Formula & Case & Theory & Remark & Result \\
\hline
bare TiN(100) surface & surface Ti atom (bonded to H and 5 N; 0.1 Å above the adsorbate-free surface's top heavy atom) beside reacted tBuCOOH (split into C5H9O2 (on Ti) and H (on Ti)), at a coverage of 0.86/nm² & PBEsol ΔSCF on r2SCAN+rVV10 geometries & its lab check passed, but had no case like this; its calibration, in a metal, may not carry over; other products may be lower & Ti 2p3/2 XPS peak position on a Fermi-referenced binding-energy scale calibrated with one measured line 454.89 eV \\
Ba-doped orthorhombic Pbcn HfO2 with 3.12% of cation sites doped and charge-compensating O vacancies on 1.56% of O sites & on a (001) polar-phase template at -3% epitaxial strain, in its own energetically favored orientation, one Hf31BaO63 quasirandom configuration & HSE06 on r2SCAN+rVV10 geometries & not checked against measurements & total energy relative to the ferroelectric orthorhombic (Pca2_1) film -63.6 meV per formula unit \\
gas-phase dissociative electron attachment e⁻ + Nb(NMe2)3 → Nb(NMe2)2 + NMe2⁻ & - & PBE0-D3(BJ)//ωB97X-D3(BJ) & not checked against measurements & thermodynamic threshold energy at 0 K 2.85 eV \\
aqueous reaction HOOCCOOH + Si(OH)3(OAl(OH)2(H2O)) → Al(OH)2(OC(O)(C(O)(OH)))(H2O) + Si(OH)4 & purely implicit solvation in pure water, undissociated molecules at 1 M & ωB97M-V/C-PCM//B3LYP-D4 & checked against only a few measurements & ΔG_rxn at 25 °C -3.0 kJ/mol \\
MFM capacitor at 0 V (ferroelectric: tetragonal P4mm KNbO3 (001), both electrodes: V (001)) & ferroelectric thickness 17 cation layers, NbO2 terminal planes, bcc vanadium contacts strained to match the film, ideally abrupt interfaces, one domain & spin-polarized r2SCAN+rVV10 on geometries relaxed without spin & the same calculation in r2SCAN+rVV10 missed its lab check; the electrode is strained by up to 5.8%; sensitive to spin; carriers spilled into the film in r2SCAN+rVV10, so barriers and fields reflect a pinned band edge, not the interface; includes any change in the interface's bonding & electron barrier with polarization pointing away from the electrode minus that with it pointing toward the electrode 0.63 eV \\
one W atom on substrate-free monolayer 1H-TaS2 with one vacant Ta site & - & r2SCAN+rVV10 on rev-vdW-DF2 geometries & this method missed its lab check; noisy, as this method makes the sheet falsely magnetic & E_b at the lowest-energy site, relative to the free atom (positive = bound) 13.27 eV; lowest-energy-site energy with respect to an adatom on the pristine monolayer -7.95 eV \\
bare copper(111) & reaction [C6H6N]* + HfCp2Cl2 → Cl* + [C6H6N]Hf(C5H5)2Cl (HfCp2Cl2 = dichlorobis(cyclopentadienyl)hafnium) at a full inhibitor layer of aniline (bound by aniline → C6H6N* + ½ H2; 5.4 per nm²), less one molecule per cell,, 1.48 nm² of surface per supercell & optB88-vdW//r2SCAN+rVV10 & not checked against measurements; a surface atom is drawn up, over an unknown barrier & energy change of reaction from isolated reactants to adsorbed products 0.58 eV; reaction energy from the separated reactants to the separated products 2.25 eV \\
bare Ru(0001) & reaction Ru(EtCp)2 → C14H17Ru* + H* (by C-H scission; Ru(EtCp)2 = bis(ethylcyclopentadienyl)ruthenium) at a full inhibitor layer of pivalic acid (bound by tBuCOOH → C5H9O2* + ½ H2; 3.8 per nm²), less one molecule per cell,, 1.57 nm² cell, gas at 10 Pa & transition-state theory on r2SCAN+rVV10 & not checked against measurements; a higher saddle may lie on the way; an unconfirmed saddle; assumes that the H is carried off; the inhibitors move aside, over an unknown barrier; with estimated vibrations & log10 of the net rate per site in s⁻¹ at 150 °C, ignoring competing reactions -0.7; log10 of the net rate per site in s⁻¹ at 250 °C, ignoring competing reactions -0.9; log10 of the net rate per site in s⁻¹ at 350 °C, ignoring competing reactions -1.0 \\
gaseous [CoI2]2 & - & ωB97M-V//PBE0-D3(BJ) & spin-contaminated; a ground state's spin is unsure & spin multiplicity of the lowest-energy spin state 1 \\
gas-phase reaction Mg(NEtMe)2 → Mg(NEtMe) + NEtMe & - & PBE0-D3(BJ) & not checked against measurements & bond strength as the dissociation enthalpy at T = 298 K 271.2 kJ/mol; ΔS_rxn at 298 K and 1 bar 188 J/(mol K) \\
bare monoclinic HfO2(-111) & ordered monolayer of the thiol C4H10S (R-SH → RS* + H*, R = butyl, H* on a surface anion), 4.58 molecules per nm², 2 per cell & r2SCAN+rVV10 on rev-vdW-DF2 geometries & this kind of calculation missed its lab check; such changes were mostly too negative; protons moved, so the layer isn't quite the equation's product & change in work function after coating, taken as the vacuum-level step with band bending neglected -0.71 eV \\
α-cristobalite SiO2(101) surface with 4.9 single silanol groups per nm² & band of the bend of OH bonded to Si (mixed with the motion of the slab's own bonds; Si-O stretch of OH bonded to Si; the higher in wavenumber of 2 such; 4 modes per cell) at the reacting site before the step O-H* + Hf(OMe)4 → O-Hf(OMe)3* + MeOH, computational cell 1.6 nm² in area & rev-vdW-DF2 & such values missed their lab check in r2SCAN+rVV10 & harmonic freq. (intensity-weighted avg.) 963 1/cm \\
gas-phase dissociative electron attachment e⁻ + MoMeCl3 → MoMeCl2⁻ + Cl & - & PBE0-D3(BJ)//ωB97X-D3(BJ) & not checked against measurements & thermodynamic threshold energy at 0 K 1.72 eV \\
zincblende gallium(III) antimonide & nitrogen interstitial defect (N_i), chemical potentials referenced to the elemental phases & hybrid DFT (HSE06) & an unsure finite-size correction; a lower state may be missing; not checked against measurements & defect formation energy with E_F halfway between the VBM and CBM 2.95 eV; q minimizing the formation energy E_f(q) at E_F = E_g/2 above the VBM -1 e; ΔE_f(q = 0) with the Fermi energy at the VBM 3.03 eV; ΔE_f(q = -1) with the Fermi energy at the VBM 3.39 eV \\
Cl_Si at the (111) twin boundary of MnP-type NiSi & Si-site substitution at the site of greatest compression, GB area per solute 1.14 nm² & DFT (r2SCAN) & not checked against measurements & segregation energy relative to a substitutional site in bulk NiSi (negative = favorable segregation) -0.02 eV \\
non-crystalline Si2N2O & reaction Si-O + HF → Si-F + H-O of one molecule with one Si-O bond, TS, one site selected for a low TS, site geometry: d(Si–O) = 1.63 Å, ∠Si–O–Si = 122°, neighbors: 3 O + 1 N (attacked Si), 2 Si (leaving O) & r2SCAN+rVV10 & a learned potential made the glass; the attacked bond doesn't fully break & wavenumber of the imaginary mode with the remaining glass immobilised 538 1/cm; Si–O distance (attacked atom to leaving atom) 1.75 Å; Si–F distance (attacked atom to the molecule's F) 1.96 Å; interatomic distance between the reacting molecule's F and the migrating H 1.08 Å; d(O_leaving–H_transferred) 1.34 Å \\